First-principles data

r²SCAN + spin-orbit coupling + Boltzmann transport with a constant mean free path gives D1a WNi₄ (r2SCAN lattice parameters and atomic positions) (remark: the same calculation in r2SCAN missed its lab check) an ordinary Hall coefficient R0 at 295 K in a weak field parallel to a (negative for electron-like carriers) of 0.741 ×10⁻¹⁰ m³/C, a low-field ordinary RH (295 K, H ∥ c) of 2.40 ×10⁻¹⁰ m³/C and an ordinary ⟨RH⟩ (295 K, B → 0, orientation average) of 1.30 ×10⁻¹⁰ m³/C.
ωB97M-V//r²SCAN+rVV10 gives NH3 adsorbed on GaAs(100)-(2×2), ending in As-S pairs (undissociated, 0.78 molecules/nm²) (remark: not checked against measurements) a ΔE_ads (negative means binding) of -0.49 eV.
PBE0-D3(BJ)/SMD//B3LYP-D4 with 12 explicit outer waters gives the complexation reaction [MoO₂(OH)₂(H₂O)] + H₄SiO₄ → [MoO₂(H₃SiO₄)(OH)(H₂O)₂] in water (ligand, in any protonation state: silicate) (remark: not checked against measurements, and ωB97M-V/SMD's mean absolute error on binding constants is 1.8 log units) a log K at 25 °C of 1.4.
HSE06 ΔSCF on r²SCAN+rVV10 geometries gives a C atom (bonded to H and 2 C) of intact adsorbed hexafluoroacetylacetone (enol) on clean amorphous InGaZnO₄ surface (adsorbed at an areal density of 0.86/nm²) (remark: not checked against measurements; one small patch, and a learned potential made the glass; at best metastable, as a reacted form is lower; a bond of the surface opens) a C 1s core-level shift relative to C bonded to H and 2 C in gas-phase Hhfac of -1.20 eV.
ωB97M-V//r²SCAN+rVV10 gives the reaction O-H* + Hf(OtBu)4 → O-Hf(OtBu)3* + tBuOH (Hf(OtBu)4 = tetrakis(tert-butoxo)hafnium) on monoclinic ZrO₂(1̄11), hydroxylated (4.5 bridging OH per nm²) (1.33 nm² periodic slab model) (remark: r2SCAN+rVV10 missed its lab check on barriers) an ETS relative to the separated reactants of -2.30 eV.
ωB97M-V//ωB97X-D3(BJ) gives the gas-phase dissociation GeCl2(OMe2)⁺ → GeCl2 + Me2O⁺ (remark: not checked against measurements) a fragmentation energy at 0 K of 1.73 eV.
ωB97M-V//r²SCAN+rVV10 predicts that the reaction Zr* + 4 F* + 2 C2H6(g) → Zr vacancy + ZrF2(C2H5)2(g) + 2 HF(g) at a top Zr atom (originally bonded to 6 F) on (100) surface of β-ZrF₄ (in-plane supercell area: 1.54 nm2) (remark: r2SCAN+rVV10 missed its lab check on which materials etch) has an overall reaction energy per removed atom of 8.42 eV.
rev-vdW-DF2 predicts that Mo(NH₃)(CO)₂* on the Mo/N-terminated β-Mo₂N(001) surface (remark: the surface itself rearranges) has a d(Mo–N) in the adsorbate of 2.29 Å and a r_max(N–H), adsorbate-internal bonds of 1.03 Å.
r²SCAN ΔSCF gives a nearest-neighbor V_P–Hᵢ pair in cubic InP (space group F4̄3m, #216) (charge 0, atom: In with 1 H at 2.01 Å and 3 P at 2.53 to 2.60 Å, 2.0 Å from the defect) (remark: such values missed their lab check, which had only other elements; one k-point can split like atoms by about 0.3 eV) an In 3d core-level shift relative to the perfect crystal of 0.31 eV, an initial-state In 3d binding-energy shift with respect to the pristine crystal of 0.34 eV and a final-state contribution to the In 3d core-level shift relative to the perfect crystal of -0.03 eV.
transition-state theory on ωB97M-V//r²SCAN+rVV10 gives the reaction N-HfCl(NH2)2* + NH3 → N-Hf(NH2)3* + HCl (co-reactant's ligand exchange; following N-H* + HfCl4 → N-HfCl3* + HCl and then N-HfCl3* + NH3 → N-HfCl2(NH2)* + HCl and then N-HfCl2(NH2)* + NH3 → N-HfCl(NH2)2* + HCl; the grafted Hf is bonded to one N and three NH2 of the surface) on NH₂/NH-terminated β-Si₃N₄(0001) (6.0 NH₂ nm⁻², 6.0 NH nm⁻²) (1.50 nm² simulation cell) (remark: r2SCAN+rVV10 missed its lab check on barriers; the products lie above the transition state) a base-10 logarithm of the per-site rate (s⁻¹, per free site) of barrier crossing from the gas at 1 Torr and 100 °C of -3.8, a base-10 logarithm of the per-site rate (s⁻¹, per free site) of barrier crossing from the gas at 1 Torr and 200 °C of -2.5, a base-10 logarithm of the per-site rate (s⁻¹, per free site) of barrier crossing from the gas at 1 Torr and 300 °C of -1.7, a base-10 logarithm of the per-site rate (s⁻¹, per free site) of barrier crossing from the gas at 1 Torr and 400 °C of -1.0, a log10(k/s⁻¹) from the adsorbed state at 100 °C of 0.6 and a log10(k/s⁻¹) from the adsorbed state at 200 °C of 2.9.
binary-encounter-Bethe (BEB) theory on Hartree-Fock orbitals with an ωB97M-V threshold predicts that gaseous Ge(OH)(OiPr) (name: hydroxo(isopropoxo)germanium) (remark: not checked against measurements) has a total EI cross section (70 eV) of 13.8 Å², a total EI cross section (100 eV) of 13.7 Å², a total EI cross section (200 eV) of 11.1 Å², a total EI cross section (500 eV) of 6.61 Å² and a total EI cross section (1000 eV) of 4.03 Å².
r2SCAN predicts that a vacancy of Hf next to interstitial H in HfZrO4 (space group Pc) (polar orthorhombic phase, Hf and Zr in alternate (001) planes, charge -1) has a Hf Bader charge (one atom, 3.7 Å from the defect center) of 2.65 e, an O Bader charge (one atom, 3.7 Å from the defect center) of -1.34 e, an O Bader charge (one atom, 3.8 Å from the defect center) of -1.34 e, a Hf Bader charge (one atom, 3.8 Å from the defect center) of 2.61 e and a Zr Bader charge (one atom, 4.0 Å from the defect center) of 2.68 e.
r²SCAN+rVV10 gives one Ar atom on free-standing monolayer h-BN with a four-atom hole (one N and its three neighbours) whose 6 rim atoms are replaced by O (at the top of the permeation barrier) an absolute height relative to the sheet midplane of 0.05 Å, a lateral offset from the center of the defect of 0.02 Å, a partial charge on Ar (Bader) of 0.00 e, a minimum Ar(guest)–O(sheet) distance of 2.63 Å, a hole enlargement (displacement away from the guest in the sheet plane, averaged over the nearest atoms) of 0.06 Å and a maximal single-atom displacement in the host sheet of 0.51 Å.
HSE06 (partly with r²SCAN force constants) + T-matrix and Boltzmann transport gives the H_C defect in 3C-SiC (space group F4̄3m, #216) (charge state 0, 1 unpaired spin, H displaced from the lattice site, defect density 1e20 cm⁻³) (remark: the same calculation in r2SCAN missed its lab check; leaves out scattering by the defect's spin or reorientation; from a small supercell, whose images affect the defect strongly) a mean phonon-defect scattering rate τ⁻¹ at 2 THz from the mass perturbation VM alone of 0.0096 ns⁻¹, a mean phonon-defect scattering rate τ⁻¹ at 3 THz from the mass perturbation VM alone of 0.049 ns⁻¹, a mean phonon-defect scattering rate τ⁻¹ at 4 THz from the mass perturbation VM alone of 0.15 ns⁻¹, a mean phonon-defect scattering rate τ⁻¹ at 6 THz from the mass perturbation VM alone of 0.78 ns⁻¹, a mean phonon-defect scattering rate τ⁻¹ at 8 THz from the mass perturbation VM alone of 2.9 ns⁻¹ and a mean phonon-defect scattering rate τ⁻¹ at 12 THz from the mass perturbation VM alone of 6.4 ns⁻¹.
LDA predicts that polar orthorhombic (Pca21) HfO₂ with Lu on 6.25% of the cation sites and compensating vacancies on 1.56% of the O sites (stress-free boundary conditions, one quasirandom Hf₃₀Lu₂O₆₃ simulation cell, whole-cell polarization switching that swaps polar and spacer layers) (remark: the same calculation in r2SCAN+rVV10 missed its lab check; another path to the same state is lower; real films switch at far lower fields) has an Ec,int from the path's maximum slope, forward direction of 21.9 MV/cm and an intrinsic coercive field from the maximum slope of the switching path, backward of 18.2 MV/cm.
LDA predicts that Zn-Zr co-doped wurtzite AlN with 4.17% Zn and 4.17% Zr on the cation sites (zero stress, single Al₄₄Zn₂Zr₂N₄₈ SQS, homogeneous polarization switching via the nonpolar h-BN-like phase) (remark: not checked against measurements) has an energy barrier for polarization reversal of 174.9 meV per formula unit, a total energy change on polarization reversal with the dopant configuration frozen of 2.7 meV per formula unit and a ferroelectric polarization Ps along c, half of the total reversal 2P_s of 132.1 μC/cm2.
HSE06-D3(BJ)//r²SCAN+rVV10 predicts that the etch reaction MgF2(s) + HBr(g) → MgFBr(g) + HF(g) of periodic bulk crystal of MgF₂ (space group P42/mnm) (remark: only r2SCAN+rVV10 has a lab check's verdict) has an overall reaction energy per removed atom of 3.86 eV.
HSE06 predicts that a vacancy of Se in free-standing monolayer MoSSe (Janus 2H) has a stable defect charge q (EF = midgap) of 0.00 e, a stable charge state, max. of 0.00 e and a lowest thermodynamically stable charge state of -1 e.
ωB97M-V//ωB97X-D3(BJ) gives Cl⁻ formation from gas-phase MoOClBr⁻ by neutral loss of MoOBr (remark: not checked against measurements) a fragmentation energy at 0 K of 3.09 eV.
scalar-relativistic r²SCAN predicts that an isolated pair of neutral Si and Tl atoms (lowest electronic state found, positive if the Tl end is positive) has a μ(R = 0.25 Å) of 0.23 D, a μ(R = 0.3 Å) of 1.23 D, a μ(R = 0.35 Å) of 2.72 D, a μ(R = 0.4 Å) of 3.59 D, a μ(R = 0.45 Å) of 3.73 D and a μ(R = 0.5 Å) of 2.53 D.
PBEsol on r²SCAN+rVV10 geometries predicts that a freestanding (010)-oriented HfO₂ thin film 6 cation layers thick, cut from the ferroelectric orthorhombic Pca2_1 phase (P ∥ c, 2 × (O → 2 F) per face, 26 Å² cell) (remark: not checked against measurements) has a surface energy (mean of both faces, relative to the crystal and free HF and H2O at 0 K) of -1.0 J/m2, an E − E_ref (ref.: bulk monoclinic P21/c with isolated HF and H₂O at 0 K) of -202.4 meV per cation, a bulk energy difference ΔE, parent phase minus monoclinic (P21/c) phase of 60.0 meV per cation, an E_sub per substitution of 2 F for one O on the pristine slab, using HF and producing H₂O (negative when energetically favoured) of -2.361 eV and an absolute difference in E_vac between the top and bottom surfaces of 0.00 eV.
optB88-vdW//rev-vdW-DF2 predicts that the reaction Ru(C2H5)* + O* → Ru(CH3CH)* + OH* on Ru(10-11) (remark: this method puts whole depositions too far uphill) has an energy of reaction with all species adsorbed separately of 0.57 eV.
r²SCAN on r²SCAN+rVV10 geometries gives a surface O atom (bonded to Si, and to Mo of the adsorbate; 0.9 Å below the adsorbate-free surface's top heavy atom) beside reacted Mo(NMe2)4 (split into C6H18MoN3 (on O) and C2H6N (on Si)) on dried amorphous SiO₂ surface with strained, exposed Si and a free OH density of 1.4 nm⁻² (adsorbed at an areal density of 0.69/nm²) (remark: one small patch, and a learned potential made the glass; the surface is metastable, as it has a lower form; other products may be lower) a ground-state QTAIM charge of O of -1.48 e and a final-state partial charge on O from Bader analysis, including the charge of the core hole of -0.86 e.
optB86b-vdW gives a 5-layer stack of WS2 in AbA BcB CaC AbA CaC stacking (sites lettered from the bottom, anions in capitals) (remark: not checked against measurements) an interplanar spacing across the van der Waals gap between layers 1 and 2 from the bottom of 3.067 Å, an interplanar spacing across the van der Waals gap between layers 2 and 3 from the bottom of 3.065 Å, an interplanar spacing across the van der Waals gap between layers 3 and 4 from the bottom of 3.065 Å and an interplanar spacing across the van der Waals gap between layers 4 and 5 from the bottom of 3.067 Å.
RPBE-D3//r²SCAN+rVV10 gives RuCp2 adsorbed on hydroxylated bixbyite Y2O3(111), with 3.1 bridging OH per nm² (coverage 0.52 per nm², intact) (remark: not checked against measurements) a ΔE_ads (negative means binding) of -0.89 eV.
harmonic transition-state theory on RPBE//rev-vdW-DF2 gives the reaction CCCHCC* → CCCCC* + H* on Al/Co-terminated CoAl(110) a log10 of the forward rate coefficient in s⁻¹ at 200 °C of -3.9, a log10 of the forward rate coefficient in s⁻¹ at 300 °C of -0.9, a log10 of the forward rate coefficient in s⁻¹ at 400 °C of 1.2 and a base-10 logarithm of the per-site reverse rate constant in s⁻¹ at 300 °C and unit coverages of 5.3.
r2SCAN gives (111) cleavage with Os replacing Al atoms at the fracture plane in Al (space group Fm3̄m, #225) (Os at the cleaved surface after relaxation, Os areal density 3.63 nm⁻², i.e. 1 per 4 in-plane primitive cells, uncharged cell, interlayer spacing 2.30 Å at the cut) a partial charge on osmium from Bader analysis of -3.36 e, a shortest osmium-aluminum distance of 2.545 Å and an Os height above the topmost host atom of -0.31 Å.
r²SCAN+rVV10 predicts that an isolated Mo adatom at an Mg-alloyed close-packed step edge on Mo(110) (Mg in alternate edge sites) (remark: the adatom is metastable, as it's lower once it enters or rearranges the surface; the slab's magnetism may be an artefact; the added element's arrangement is assumed) has a total-energy difference, adatom at the base of the step minus adatom on the terrace of -0.717 eV.
DD-RSH-CAM gives the B_N defect in sinoite (Si₂ON₂) (remark: a further charge may be stable) a most positive stable charge of 4 e and a lowest stable defect charge state of -2 e.
harmonic transition-state theory on optB88-vdW//rev-vdW-DF2 gives Al(CH₃)₂* → Al(CH₃)* + CH₃* on Ni(111) (remark: the same calculation in rev-vdW-DF2 missed its lab check on barriers) a log10 of the forward rate coefficient in s⁻¹ at 200 °C of 12.1, a log10 of the forward rate coefficient in s⁻¹ at 300 °C of 12.2, a log10 of the forward rate coefficient in s⁻¹ at 400 °C of 12.2 and a base-10 logarithm of the per-site reverse rate constant in s⁻¹ at 300 °C and unit coverages of 8.7.
rev-vdW-DF2//r²SCAN+rVV10 gives the reaction Al* + 3 F* + PMe3(g) → Al vacancy + AlF3(PMe3)(g) at a top Al atom (originally bonded to 5 F) on α-AlF3(01-12) at its fivefold site (1.92 nm² cell) (remark: not checked against measurements) an overall reaction energy per removed atom of 3.25 eV.
B2GP-PLYP-D3(BJ)//ωB97X-D3(BJ) predicts that gaseous IrF(NH2)⁺ (triplet, cation of: amidofluoroiridium) (remark: spin-contaminated) has a quintet-state electronic energy with respect to the triplet state of 0.34 eV.